DFT results

Formula; Symmetry; Method; B0 [GPa]
ZnV7O17; C2/m; r²SCAN+U; 54
BaSnO; P4/nmm; r²SCAN+rVV10; 50
In4As3S; I-42m; r²SCAN+rVV10; 53
Ta4GaC2; Cmcm; r2SCAN; 250
Fe3Au2; I4/mmm; r2SCAN; 162
IrAg71Al8; P4/m; r2SCAN; 107
SrLa2SnF4; R-3m; r2SCAN; 63
PdAuIn2; Fm-3m; r2SCAN; 111
Al3AsP2; Cmc21; r2SCAN; 85
MgPdWO6; P312; r2SCAN; 133
Nb2BC; Cmcm; r²SCAN+rVV10; 277
La12UIr5O36; P-1; r2SCAN; 73